Compound  Space group  Case  Method  Cutoff frequency for 50% of the phonon heat transport [cm⁻¹]  Cutoff frequency for 90% of the phonon heat transport [cm⁻¹]
orthorhombic Ta3LuO9  Pnma  temp. 300 K  r2SCAN meta-GGA  63  189
Eu2(CN2)Cl2  C2/m  at 300 K  r2SCAN meta-GGA  43  96